La3Pt7Au2 (R-3m) by r2SCAN → ωp 2.72 eV, root mean square (RMS) electron velocity on the Fermi surface 3.13 ×10⁵ m/s, λ × ρ0 23.3 ×10⁻¹⁶ Ω m², smallest principal plasma frequency 2.57 eV, largest principal plasma frequency 3.01 eV, product of resistivity and electron mean free path along the most favourable axis 18.5 ×10⁻¹⁶ Ω m²
Pd5Cu2Al (Pbam) by r2SCAN → magnitude of the Al quadrupole coupling constant 4.49 MHz, highest zero-field quadrupole resonance frequency of the Al nuclei 1.29 MHz
orthorhombic Pt5Sc6Zn (#71) by r2SCAN → perceptual lightness L* 73, CIE 1976 a* coordinate 7, CIELAB yellow-blue coordinate b* 25, chroma in the CIE L*a*b* colour space 26
orthorhombic AsCrNaO (#51) by r2SCAN → ΔHf -1.1 eV per atom
rhombohedral Ru4TaV3 (#166) by r2SCAN → unscreened intraband plasma energy 4.00 eV, lowest principal unscreened plasma frequency 3.36 eV, energy of the lowest-lying plasmon 10.73 eV, solar energy absorption of an opaque layer 38 %, fraction of daylight transmitted by a 10-nm-thick film 12 %, spectral width of the hyperbolic regime 0.00 eV
trigonal CrLaO6Pt (#163) by r2SCAN → electron band mass 3.40 m_0
monoclinic Al2GaO12P3 (#5) by r2SCAN → electron effective mass for density of states calculations 0.60 m_0, effective density of states in the conduction band at 300 K 1.2e+19 cm^-3, energy offset of the second conduction band from the first 1.41 eV, effective mass of holes 10 m_0, hole DOS mass mdh 16 m_0, effective density of states in the valence band at 300 K 1.6e+21 cm^-3
Y2CuGe2 (C2/m) by r2SCAN → elastic stiffness constant C44 71.2 GPa, elastic stiffness constant C55 49.3 GPa, elastic stiffness constant C66 66.1 GPa, elastic stiffness constant C15 -13.8 GPa, elastic stiffness constant C25 13.0 GPa, elastic stiffness constant C35 3.8 GPa
orthorhombic Ba3GaSb3 (#62) by r2SCAN+rVV10 → shortest Ga–Sb bond length 2.72 Å, shortest Ba–Ga bond length 3.35 Å, shortest Ba–Sb bond length 3.48 Å
Y2MgPd3Al4 (P-4m2) by r2SCAN → 4d-projected electron count per Y site in the occupied bands 2.0, occupied Y 4d band centre relative to EF -2.09 eV, 4d-projected electron count per Pd site in the occupied bands 9.3, occupied Pd 4d band centre relative to EF -3.71 eV, 3p-projected electron count per Al site in the occupied bands 2.4, occupied Al 3p band centre relative to EF -2.64 eV
trigonal BaMnO6Rh (#149) by r2SCAN → average Bader volume of Ba 25.5 Å³, average Bader volume of Mn 6.5 Å³, average Bader volume of Rh 10.0 Å³, average Bader volume of O 14.3 Å³
monoclinic HLuOSe (#11) by r2SCAN → ΔHf -2.1 eV per atom